First-principles data

The reaction Si-O + H2 → Si-H + H-O of one molecule with one Si-O bond in borosilicate glass with four B to 15 Si (modelled as Si30B8O72) (at one 1.63 Å bond picked for a low transition state and for a low product, with the attacked Si bonded to 4 O, and the leaving O to 1 B and 1 Si at an angle of 137° to the bond) was studied in r2SCAN on r2SCAN+rVV10 geometries (remark: barely checked against measurements; the glass is a bond-switching model; probably about 0.2 eV too low, to judge by coupled cluster on molecules), where its TS energy (relative to the isolated molecule and bare glass) equals 2.20 eV and its energy barrier relative to the most stable pre-reaction complex at the bond equals 2.03 eV.
interstitial S in the Nb(110) subsurface (areal sulfur concentration 1.6 nm⁻², lowest-energy configuration with the atom in the first 2.15 Å below the surface) was studied in rev-vdW-DF2 (remark: a host atom moved far off its site), where its frequency ν of the softest of the three localized S modes with the host held fixed equals 281 cm⁻¹, its second lowest of the three S normal-mode frequencies in a rigid host equals 290 cm⁻¹ and its highest of the three S normal-mode frequencies in a rigid host equals 428 cm⁻¹.
Within DFT-r2SCAN, Sb diffusion via vacancies in orthorhombic Mo2C [No. 60] (substituting for Mo, with an Mo vacancy partner, cell setting a < c < b, rich conditions bounded by the elemental phases or by spontaneous vacancy formation, other compounds neglected) (remark: this method missed its lab check; diffusion in real samples may be far faster) is found to have an activation energy of diffusion with equilibrium vacancies, Mo-rich of 4.53 eV and an activation energy of diffusion with equilibrium vacancies, C-rich of 4.28 eV.
Within binary-encounter-Bethe (BEB) theory on G0W0 levels//ωB97X-D3(BJ), gaseous AsFBr2 (name: dibromofluoroarsine) (remark: not checked against measurements) is found to have a total cross section for ionization by electron impact at 12 eV of 0.486 Å², a total cross section for ionization by electron impact at 15 eV of 2.36 Å², a total cross section for ionization by electron impact at 20 eV of 5.38 Å², a total cross section for ionization by electron impact at 30 eV of 9.34 Å², a total cross section for ionization by electron impact at 50 eV of 12.3 Å² and a total cross section for ionization by electron impact at 70 eV of 12.7 Å².
The Ni-Se pair (Ni_i–Se_Si) in Si (charge +1, spin 1/2, about Cs symmetry, nucleus: Si with 1 Ni at 2.31 Å, 3 Si at 2.34 to 2.36 Å and 1 Se at 2.68 Å, 4.21 Å from the atom with the most spin, mean of 2 alike) was studied in DFT-HSE06 (remark: probably depends on the cell's size; the isotropic part lacks core polarization), where its eigenvalue of A(²⁹Si) closest to zero equals -5.62 MHz, its intermediate-magnitude principal value of the ²⁹Si hyperfine tensor equals -6.16 MHz and its ²⁹Si principal hyperfine coupling constant of largest magnitude equals -37.4 MHz.
Within rev-vdW-DF2, H2 adsorbed on the Cl-precovered Si-terminated C54-TiSi2(111) surface (10.3 Cl/nm²) (supercell area of 1.36 nm²) (remark: the surface itself rearranges; the layer rearranges into a lower form than its reference; an adsorbed state may be short-lived; the layer has a lower arrangement that the search missed; may include a further rebuilding of the surface) is found to have a length of the H–H bond in the adsorbed state of 0.75 Å.
Within harmonic transition-state theory on RPBE//rev-vdW-DF2, the reaction HfCpCl3* → HfCpCl2* + Cl* on Hf/N-terminated HfN(100) is found to have a base-10 logarithm of the forward reaction rate constant in s⁻¹ at 200 °C of 9.5, a base-10 logarithm of the forward reaction rate constant in s⁻¹ at 300 °C of 10.0, a base-10 logarithm of the forward reaction rate constant in s⁻¹ at 400 °C of 10.4, a log10 k_b (s⁻¹ per site, unit coverages) at 300 °C of 5.3 and a log10 of the reactive uptake coefficient per gas-surface collision at T = 300 °C of 0.0.
interstitial F in the Ir(100) subsurface (energetically most favourable site 2.15–4.3 Å into the slab, at 1.7 F atoms per square nanometre) was studied in rev-vdW-DF2 (remark: the real surface reconstructs, unlike this one), where its largest host-lattice atomic displacement u_max equals 0.54 Å and its host-lattice strain energy equals 3.72 eV.
the reaction hfac* → CF3C(O)CC(CF3)O* + H* on Al/Cu-terminated η2-CuAl(001) (axes b < c < a) (hfac: hexafluoroacetylacetonate) was studied in RPBE//rev-vdW-DF2 (remark: a much lower path may exist), where its activation barrier relative to the adsorbed reactant equals 1.67 eV.
Within r2SCAN on HSE06 geometries, the Ge–vacancy pair (V_C–Ge_C) in cubic diamond (C) (charge 0, spin 1, about D3d symmetry, nucleus: C with 4 C at 1.53 to 1.55 Å, 2.44 Å from the atom with the most spin, mean of 12 alike) (remark: in a test radical the isotropic part was over 25% off the all-electron value) is found to have an isotropic ¹³C hyperfine coupling constant of 5.27 MHz and a ¹³C anisotropic hyperfine parameter b (A∥ = a + 2b) of 1.37 MHz.
Within r2SCAN ΔSCF on r2SCAN+rVV10 geometries, an F atom (in F5W; bonded to W; accepting an H bond from O; one of 4 alike) of the adsorbed product of the step O-H* + WF6 → O-WF5* + HF on hydroxylated wurtzite ZnO(10-10) bearing terminal OH, bridging OH and H2O at 3.0, 3.0 and 3.0 per nm² respectively (surface concentration Γ = 0.75 nm⁻²) (remark: its lab check passed, but had no case like this; the product may have lower forms; less sure, as electrons probably drifted into a level that the hole pulls down) is found to have an E_B(F 1s) (adsorbate-free surface E_vac = 0, calibrated to one experimental line) of 690.71 eV.
Within PBE0-D3(BJ)/SMD//B3LYP-D4 with no outer waters, the reaction [Sn(H3SiO4)(OH)3(H2O)2] + H4SiO4 ⇌ [Sn(H3SiO4)2(OH)2(H2O)2] + H2O in aqueous solution (ligand, in any protonation state: silicate) (remark: not checked against measurements, and ωB97M-V/SMD's mean absolute error on binding constants is 9.3 log units) is found to have a log10(K_eq) at T = 25 °C of 3.4.
A surface As atom (bonded to 3 Ga, and to Al of the adsorbate; 0.2 Å below the adsorbate-free surface's top heavy atom) beside intact adsorbed AlEt3 on clean GaAs(110) (surface concentration Γ = 0.74 nm⁻²) was studied in HSE06 ΔSCF on r2SCAN+rVV10 geometries (remark: its lab check passed, but had no case like this; partly dissociated, with a bond stretched by over 18%; its calibration, in a metal, may not carry over), where its E_B(As 3d5/2) (adsorbate-free surface E_vac = 0, calibrated to one experimental line) equals 45.98 eV.
a single interstitial Be atom in a-Ni60Nb40 (relaxation started from the biggest holes in the network, averaged over sites) was studied in PBEsol on r2SCAN geometries (remark: not checked against measurements; a learned potential made the glass), where its E_sol (ref. bulk Be) equals -0.33 eV.
The reaction O-H* + O-Mg(OH)* → (O)2Mg* + H2O (condensation; following O-H* + MgCp2 → O-Mg(C5H5)* + CpH and then O-Mg(C5H5)* + H2O → O-Mg(OH)* + CpH; the grafted Mg is bonded to one O and two OH of the surface) on hydroxylated α-phase Al2O3(0001) at 15.3 bridging OH per nm² (cell area 1.37 nm²) was studied in r2SCAN+rVV10 (remark: not checked against measurements), where its activation energy E_a equals 0.29 eV, its reverse activation barrier E_a,r with respect to the adsorbed products equals 0.01 eV and its effective activation barrier E_eff (maximum height of any state above any preceding state, desorption included) equals 1.40 eV.
Within rev-vdW-DF2//r2SCAN+rVV10, MgCp2 adsorbed on 4H-SiC(0001), with one H on each top Si atom (coverage 1.02 per nm², intact) (remark: not checked against measurements) is found to have an adsorption energy (negative if bound) of -0.35 eV.
Sn incorporated on the N sublattice (Sn_N) in tetragonal Ta4N5 [No. 87] (lowest-energy inequivalent site) was studied in DFT-r2SCAN (remark: not checked against measurements), where its dissolution energy of Sn with bulk Sn and N2 as reference states equals 7.11 eV.
Be on Ga's site in zinc-blende GaP [F-43m] was studied in r2SCAN with HSE06 band edges (remark: this method missed its lab check), where its maximum stable charge state, q_max equals 0.00 e and its lowest stable charge state q equals -1 e.
an O vacancy near the o-HfO2(100)/a-Al2O3 interface (2.8 Å on the HfO2 (orthorhombic) side of interface 2, site bonded to 4 hafnium atoms) was studied in TASK (remark: one site in one model; a nearby site is lower; a lower state of another sort isn't counted; the same calculation in HSE06 missed its lab check), where its U_eff = E(q+1) + E(q−1) − 2E(q) at q = +1 equals -0.05 eV.
A C atom (in C12H9Co2O6; bonded to O and Co; C-O 1.14 Å, C-Co 1.77 Å; one of 3 alike) of reacted dicobalt hexacarbonyl tert-butylacetylene (split into C12H9Co2O6 (on N and Si) and H (on N)) on bare β-Si3N4(0001) (coverage 0.67 per nm²) was studied in r2SCAN ΔSCF on r2SCAN+rVV10 geometries (remark: its lab check passed, but had no case like this; the surface is metastable, as it has a lower form; other products may be lower; less sure, as electrons probably drifted into a level that the hole pulls down), where its E_B(C 1s) (adsorbate-free surface E_vac = 0, calibrated to one experimental line) equals 292.09 eV.
The ligand transfer F* + Al(C2H5)3 → C2H5* + AlF(C2H5)2, which hands C2H5 to a top Zr atom (originally bonded to 5 F and 3 O) on F-covered monoclinic ZrO2(-111), 18.0 F atoms/nm² (1.33 nm² supercell) was studied in RPBE//r2SCAN+rVV10 (remark: not checked against measurements; the starting site has a lower form; the surface is metastable, as it has a lower form), where its E_ads before reaction (negative = bound) equals 0.31 eV, its net reaction energy including product desorption, relative to the separated reactants equals 0.38 eV, its ΔE_rxn (separated reactants → adsorbed products, before desorption) equals -0.05 eV and its desorption energy of the volatile product equals 0.43 eV.
Within DFT-r2SCAN, GaP (F-43m) with Ge on 1.56% of the P sites (3.9×10²⁰ cm⁻³) (periodic array of neutral dopants, at the undoped r2SCAN lattice, no spin-orbit coupling) (remark: not checked against measurements) is found to have a Fermi level position below the VBM in a rigid-band model of the undoped host with the same number of holes of 0.137 eV and a rigid-band density of states at the Fermi level of the undoped host at the same hole concentration of 4.3e+21 per eV per cm³.
SrHfO3 (perovskite, 8 f.u.) with 1 In-for-Hf and 1 Nb-for-Hf substitutions (lowest-energy configuration found, zero stress, SG P-1, pseudocubic a ≤ b ≤ c, single-domain, 0 K, strain held fixed) was studied in r2SCAN+rVV10 with PBEsol's Born charges and ε∞ (remark: this method missed its lab check), where its mean static relative permittivity equals 31.9, its static ε_r (E ∥ a) equals 35.0, its static κ along the b axis equals 33.8 and its static relative permittivity along the c axis equals 27.0.
Within DFT-r2SCAN, Ru replacing W at the coincidence heterointerface of the tetragonal polymorph of WSi2, (110) face, and the Ta-terminated (0001) face of WC-prototype TaN (1 solute per 0.71 nm², 4:9 surface unit cell match, twist angle 0.2°, TaN strain 3.1% and 2.3%) (remark: this method missed its lab check; an idealized interface, with no sites tried inside the TaN; the host has moments that may be an artifact; the conductor would break within itself first) is found to have a Rice-Wang ΔW_sep per solute, solute retained on the cleaved TaN surface (< 0 embrittling) of 1.79 eV and a solute-induced change in the work of separation per unit area, with the solute left on the TaN fracture surface of 0.40 J/m^2.
the surface step Al(CH3CH(CH2)CH3)(EtCp)* → Al(CH3CH(CH2)CH3)* + EtCp* on the Al/Ru-terminated RuAl(110) surface was studied in RPBE//rev-vdW-DF2 (remark: an adsorbate's ring lies on the surface, and has nearly left its metal), where its activation barrier relative to the adsorbed reactant equals 0.02 eV.
An O atom (bonded to 3 In at 2.04 to 2.10 Å) in a-InGaZnO (In:Ga:Zn = 5:1:3) (pristine structure from quench run 5) was studied in LAK on r2SCAN geometries (remark: such values missed their lab check; a learned potential made the glass), where its C_Q (e²qQ/h) of ¹⁷O equals 3.70 MHz.
Within r2SCAN on r2SCAN+rVV10 geometries, an O atom (in a molecule with no bond to the surface; bonded to C and Si) of intact adsorbed SiMe3(OEt) on 0.25 ML O(hcp)/Ru(0001)-(2×2) (surface concentration Γ = 0.99 nm⁻²) is found to have a Q_Bader of O (ground state) of -1.39 e, a final-state Bader charge of O, including the core-hole charge of -0.80 e and a Bader electrons gained by the adsorbate upon core-hole creation (overestimates the charge transfer) of 0.27.
Within r2SCAN+rVV10, a t-Hf0.5Zr0.5O2 (001) slab in vacuum (P42/nmc, 6 cation layers) (indices based on a 3.6 × 3.6 × 5.2 Å unit cell, alternating Hf/Zr layers, 2 substitution(s) of 2 F for one O per 26 Å² on each side) (remark: not checked against measurements; it may have no barrier to the lower form; only metastable) is found to have a surface energy σ (mean of both faces, relative to the crystal and free HF and H2O at 0 K) of -0.88 J/m^2, an energy measured from bulk monoclinic (P21/c) and reservoirs of free HF and H2O at 0 K of -140.3 meV per cation and an energy relative to the most stable structure found for this film of 110 meV per cation.
Within r2SCAN+rVV10, InMe3 adsorbed on bare tetragonal SrTiO3(001), SrO-ended (coverage 0.83 per nm², intact) (remark: the real surface's reconstruction is left out) is found to have a shortest C-Sr bond length between adsorbate and surface of 2.92 Å, a shortest In-O bond length between adsorbate and surface of 2.14 Å and a largest Δd(In-C) on adsorption of 0.055 Å.
Within DFT-r2SCAN, the 14 O atoms (those within 4 Å of the defect) at an O vacancy holding one H (charge +1; as H on metal; the missing O was bonded to 2 In and 1 Ga; nearest metals Ga at 1.9 Å, In at 2.3 Å, In at 2.6 Å, In at 3.2 Å and In at 3.4 Å) in amorphous InGaO_x (In/Ga = 2/1) (remark: not checked against measurements; a learned potential made the glass; without the cell's charged background, about 0.2 eV higher per unit of positive charge) is found to have a mean initial-state O 1s core-level shift (CLS) in binding energy vs. the same atoms without the defect of 0.16 eV.
Cd on Ga's site next to Cd on Ga's site in wurtzite GaN [P63mc] (net spin 3 μB at charge +1 and 2 μB at charge 0) was studied in DD-r2SCAN (remark: the spin is unsure), where its ΔQ in the one-dimensional configuration coordinate diagram (+1/0) equals 1.40 amu^½ Å and its largest single-atom relaxation between charge states +1 and 0 equals 0.07 Å.
Within DFT-PBEsol, the band of the Si-O stretch of OH bonded to Hf and Si (2 modes per cell) at the reacting site after the step O-H* + HfCl4 → O-HfCl3* + HCl on α-quartz SiO2(10-10) surface with 7.6 vicinal silanols/nm² (1.3 nm² surface cell) (remark: not checked against measurements; the product may have lower forms) is found to have an I_IR per cell (E ⊥ surface) of 42 km/mol.